Calculated properties

The reaction O-[C5H13O2Si]* + HfCp(NMe2)3 → O-Hf(C5H5)(NMe2)2* + [C5H13O2Si]NMe2 (HfCp(NMe2)3 = (cyclopentadienyl)tris(dimethylamido)hafnium) at a full inhibitor layer of trimethoxy(propyl)silane (bound by Si(nPr)(OMe)3 + H* → SiC5H13O2* + CH4O; 2.8 per nm²), less one molecule per cell, on amorphous SiO2 with 4.1 OH per nm² (1.45 nm² cell) was studied in optB88-vdW//r²SCAN+rVV10 (remark: not checked against measurements; an unconfirmed saddle; one patch of a glass that a learned potential made; the slab has a lower form), where its transition-state energy (relative to the separated reactants) equals 1.32 eV and its activation barrier (from the adsorbed state) equals 2.61 eV.
The reaction Hf-O + H2O → Hf-OH + H-O of one molecule with one Hf-O bond in non-crystalline HfO2 (one representative scissile bond (2.2 Å), attacked Hf centre bound to 6 O, leaving-group O bound to 4 Hf at 99°, 102° and 105° to the scissile bond) was studied in r²SCAN+rVV10 (remark: barely checked against measurements; a learned potential made the glass; other bonds change too; probably about 0.2 eV too low, to judge by coupled cluster on molecules; the search is unsure in glasses with a metal; the attacked bond doesn't fully break; a higher saddle may lie on the way), where its transition-state energy (relative to the free gas and the empty glass) equals 1.68 eV.
Within r²SCAN+rVV10, the reaction O-[C3H9Si]* + MoO2Cl2 → O-MoOCl2(O[C3H9Si])* at a full inhibitor layer of (dimethylamino)trimethylsilane (bound by SiMe3(NMe2) + H* → SiC3H9* + C2H7N; 2.7 per nm²) on a-MoO3 with 4.1 OH/nm² (Mo native oxide model) (1.46 nm² periodic slab model) (remark: not checked against measurements; from a constrained structure, not a true saddle; one patch of a glass that a learned potential made) is found to have a transition-state energy (relative to the separated reactants) of 0.41 eV and an activation barrier (from the adsorbed state) of 0.93 eV.
Within optB88-vdW//r²SCAN+rVV10, the reaction [C2H3O2]* + Mo(CO)6 → [C2H3O2]Mo(CO)5* + CO at a full inhibitor layer of acetic acid (bound by AcOH + OH* → C2H3O2* + H2O; 5.4 per nm²), less one molecule per cell, on amorphous Al2O3 surface bearing 7.2 OH groups per nm² (1.11 nm² periodic slab model) (remark: not checked against measurements; one patch of a glass that a learned potential made; the reference layer relaxed to a lower form; the slab has a lower form) is found to have a transition-state energy (relative to the separated reactants) of 0.33 eV, an activation barrier (from the adsorbed state) of 1.21 eV, a reaction energy (from the separated reactants to the adsorbed products) of -0.06 eV and a reaction energy (from the separated reactants to the separated products) of -0.11 eV.
Within r²SCAN on r²SCAN+rVV10 geometries, the reaction Si-F + HF → Si-F + HF of one molecule with one Si-F bond in Si36F8O68 model of FSG (SiOF) containing 7 atom % F (at one 1.58 Å bond picked for a low transition state, with the attacked Si bonded to F at 1.58, O at 1.60, O at 1.61 and O at 1.61 Å, and the leaving F to Si at 1.58 Å, the 1st of 2 such) (remark: barely checked against measurements; the glass is a bond-switching model; probably about 0.2 eV too low, to judge by coupled cluster on molecules) is found to have a transition-state energy (relative to the free gas and the empty glass) of 1.11 eV and an activation barrier (from the molecule's lowest state beside the bond) of 1.44 eV.
Within rev-vdW-DF2//r²SCAN+rVV10, the reaction MoO2Cl2 → MoO2Cl* + Cl* at a full inhibitor layer of aniline (bound by aniline → C6H6N* + ½ H2; 2.0 per nm²), less one molecule per cell, on bare W(110) surface (1.48 nm² periodic slab model) (remark: not checked against measurements; an unconfirmed saddle) is found to have a transition-state energy (relative to the separated reactants) of -4.84 eV.
Within optB88-vdW//r²SCAN+rVV10, the reaction [C6H5S]* + HfCl4 → Cl* + [C6H5S]HfCl3 at a full inhibitor layer of benzenethiol (bound by PhSH + NH2* → C6H5S* + NH3; 3.4 per nm²), less one molecule per cell, on amorphous Si3N4 film surface with NH2 and NH site densities of 4.3 and 4.3 nm⁻², respectively (1.16 nm² periodic slab model) (remark: not checked against measurements; an unconfirmed saddle; its edge-sharing tetrahedra may be unusually reactive; one patch of a glass that a learned potential made; the slab has a lower form) is found to have a transition-state energy (relative to the separated reactants) of 0.40 eV and an activation barrier (from the adsorbed state) of 1.78 eV.
Within optB88-vdW//r²SCAN+rVV10, the reaction MoCl5 → MoCl4* + Cl* at a full inhibitor layer of trimethoxy(propyl)silane (bound by Si(nPr)(OMe)3 + H* → SiC5H13O2* + CH4O; 2.3 per nm²) on hydroxylated m-ZrO2(-111) slab carrying 4.5 bridging OH per nm² (1.33 nm² periodic slab model) (remark: not checked against measurements; a higher saddle may lie on the way; from a constrained structure, not a true saddle) is found to have a transition-state energy (relative to the separated reactants) of 2.22 eV, an activation barrier (from the adsorbed state) of 2.78 eV and a shift of the transition-state energy by the inhibitor (inhibited less uninhibited surface, each at its best site) of 4.95 eV.
The reaction [C6H13S]* + HfCp(NMe2)3 → NMe2* + [C6H13S]Hf(C5H5)(NMe2)2 (HfCp(NMe2)3 = (cyclopentadienyl)tris(dimethylamido)hafnium) at a full inhibitor layer of hexanethiol (bound by HexSH → C6H13S* + ½ H2; 6.1 per nm²), less one molecule per cell, on bare Cu(111) (1.48 nm² cell) was studied in rev-vdW-DF2//r²SCAN+rVV10 (remark: not checked against measurements; a lower path may exist; a surface atom is drawn up, over an unknown barrier; an inhibitor lifts off the surface, over an unknown barrier; from a constrained structure, not a true saddle), where its transition-state energy (relative to the separated reactants) equals 5.39 eV and its activation barrier (from the adsorbed state) equals 5.91 eV.
The reaction [C2H3O2]* + MoCl5 → Cl* + [C2H3O2]MoCl4* at a full inhibitor layer of acetic acid (bound by AcOH + OH* → C2H3O2* + H2O; 5.6 per nm²), less one molecule per cell, on native copper oxide modeled as Cu2O(100) with 5.6 bridging OH nm⁻² (1.43 nm² periodic slab model) was studied in r²SCAN+rVV10 (remark: not checked against measurements; from a constrained structure, not a true saddle; the constraint may raise the top), where its transition-state energy (relative to the separated reactants) equals -1.21 eV and its activation barrier (from the adsorbed state) equals 0.67 eV.
The reaction Ti-O + NH3 → Ti-NH2 + H-O of one molecule with one Ti-O bond in non-crystalline TiO2 (one scissile bond of 1.92 Å selected for a low-lying transition state, with 5 O around the target Ti and 3 Ti around the leaving O, whose other bonds are at 105° and 114° to it) was studied in r²SCAN on r²SCAN+rVV10 geometries (remark: barely checked against measurements; a learned potential made the glass; other bonds change too; probably about 0.2 eV too low, to judge by coupled cluster on molecules; the search is unsure in glasses with a metal; the attacked bond doesn't fully break), where its transition-state energy (relative to the free gas and the empty glass) equals 0.92 eV.
The reaction Ru(tmm)(CO)3 → Ru(tmm)(CO)2* + CO* (Ru(tmm)(CO)3 = tricarbonyl(trimethylenemethane)ruthenium) at a full inhibitor layer of butanethiol (bound by BuSH → C4H9S* + ½ H2; 5.4 per nm²) on bare Pt(111) surface (1.67 nm² periodic slab model) was studied in optB88-vdW//r²SCAN+rVV10 (remark: not checked against measurements; from a constrained structure, not a true saddle), where its transition-state energy (relative to the separated reactants) equals 2.93 eV, its activation barrier (from the adsorbed state) equals 3.48 eV and its shift of the transition-state energy by the inhibitor (inhibited less uninhibited surface, each at its best site) equals 5.96 eV.